gas-phase oxidative addition Rh(EtCp) + CH3CH2I → Rh(C2H5)(EtCp)I; r2SCAN-D4//ωB97X-D3(BJ) (remark: the same calculation in ωB97M-V missed its lab check on activation energies; backside and radical paths weren't searched); ΔH‡ (298 K, triplet path, vs. separated reactants): -92.4 kJ/mol
the gas-phase protolysis W(CH3)4(OH)2 + H2O → W(CH3)3(OH)3 + CH4; PW6B95-D3(BJ)//ωB97X-D3(BJ) (remark: the same calculation in ωB97M-V missed its lab check on activation energies); ΔH‡(298 K) relative to separated reactants on the singlet surface: 58.3 kJ/mol
gas-phase protolysis TaH2(NH2)Cp2 + NH3 → TaH(NH2)2Cp2 + H2; ωB97M-V//ωB97X-D3(BJ) (remark: this method missed its lab check on activation energies); ΔH‡(298 K) relative to separated reactants on the singlet surface: 122.5 kJ/mol
gas-phase reaction Ir(Me-amd)(CO)₂ + Cl → Ir(CH₃NC(CH₃)NCH₂)(CO)₂ + HCl, Me-amd: N,N'-dimethylacetamidinate; ωB97M-V//ωB97X-D3(BJ) (remark: this method missed its lab check on activation energies); ΔH‡(298 K) relative to separated reactants on the doublet surface: -46.7 kJ/mol
the gas-phase abstraction Rh(EtCp)(CO)2 + CH3 → Rh(cyclo[C(CHCH3)CHCHCHCH])(CO)2 + CH4; PBE0-D3(BJ)//ωB97X-D3(BJ) (remark: the same calculation in ωB97M-V missed its lab check on activation energies); ΔH‡(298 K) relative to separated reactants on the doublet surface: 20.3 kJ/mol
the gas-phase abstraction Ru(cymene)(chd) + CH3 → Ru(cyclo[C(CH(CH3)2)CHCHC(CH2)CHCH])(chd) + CH4, chd: 1,3-cyclohexadiene, cymene: p-cymene; PBE0-D3(BJ)//ωB97X-D3(BJ) (remark: the same calculation in ωB97M-V missed its lab check on activation energies); ΔH‡(298 K) relative to separated reactants on the doublet surface: 28.3 kJ/mol
gas-phase reaction Hf(CH3O)(MeCp)2(CH3) + SiH(NH2)3 → HfH(CH3O)(MeCp)(CH3) + Si(NH2)3(cyclo[C(CH3)CHCHCHCH]), second reactant: a molecular model of a hydride on nitride; surface modeled: silicon nitride; ωB97M-V//ωB97X-D3(BJ) (remark: not checked against measurements; the saddle lies below the separated products; another of the model's groups binds in the highest saddle, which may lie too low); ΔH‡(298 K) relative to separated reactants on the singlet surface: 159.7 kJ/mol
gas-phase reaction TiI₄ + CH₃SH → Ti(CH₃S)I₃ + HI; r2SCAN-D4//ωB97X-D3(BJ) (remark: the same calculation in ωB97M-V missed its lab check on activation energies); ΔH‡(298 K) relative to separated reactants on the singlet surface: 61.3 kJ/mol
the gas-phase protolysis Si(CH3)3(N(CH3)2) + CH3C(O)OH → Si(CH3)3(OC(CH3)(O)) + HN(CH3)2; PW6B95-D3(BJ)//ωB97X-D3(BJ) (remark: the same calculation in ωB97M-V missed its lab check on activation energies); ΔH‡(298 K) relative to separated reactants on the singlet surface: 10.4 kJ/mol
gas-phase protolysis TiCpCl3 + N2H4 → Ti(NH2NH)Cl3 + CpH; r2SCAN-D4//ωB97X-D3(BJ) (remark: the same calculation in ωB97M-V missed its lab check on activation energies); ΔH‡(298 K) relative to separated reactants on the singlet surface: 64.2 kJ/mol
the gas-phase insertion CrO2Cl2 + SiF2 → CrO2(SiClF2)Cl; PBE0-D3(BJ)//ωB97X-D3(BJ) (remark: the same calculation in ωB97M-V missed its lab check on activation energies); ΔH‡(298 K) relative to separated reactants on the singlet surface: 3.7 kJ/mol